{"compound": "NbV", "space_group": "Cmmm", "system": "-1.2% biaxial strain in the (010) plane", "method": "MACE-MPA-0 (machine-learned potential)", "lowest optical-branch frequency at the BZ center (negative for an imaginary mode) [cm^-1]": 172.4}
{"compound": "AsNbO4", "space_group": "Cmcm", "system": "on the lattice of AsVO4", "method": "HSE06", "computed bandgap energy [eV]": 0.97}
{"compound": "CoZn", "space_group": "P-6m2", "method": "revPBE", "lowest optical-branch frequency at the BZ center (negative for an imaginary mode) [cm^-1]": 116.7}
{"compound": "Fe5Co2Pt3", "space_group": "P4/mmm, #123", "method": "PBE", "formation energy [eV per atom]": -0.13}
{"compound": "W2Se3Te", "space_group": "Imm2", "system": "-1.5% biaxial strain in the (010) plane, other dimensions held", "method": "PBE+D3(BJ)", "remark": "doubtful", "harmonic average of the effective mass of holes over crystal directions [m_e]": 0.730}
{"compound": "ordered Mg0.5Zn0.5O", "space_group": "Pmma, #51", "system": "-2% biaxial strain parallel to (100)", "method": "PBE+D3(BJ)", "remark": "without LO-TO splitting", "top zone-centre optical mode [cm^-1]": 605}
{"compound": "AlSb", "space_group": "F-43m", "system": "at 1.5 GPa", "method": "PBE0@PBE", "computed lowest direct bandgap [eV]": 3.053, "expt.": "AlSb (F-43m) at ambient pressure: smallest direct gap 2.22 eV (300 K, optical)"}
{"compound": "ordered Zr0.5Ti0.5O2", "space_group": "P2/c, #13", "system": "+1% biaxial strain parallel to (010)", "method": "PBEsol", "ΔE vs. the undeformed cell [meV/atom]": 1.293, "half-trace of the in-plane stress tensor (compression negative) [GPa]": 1.829}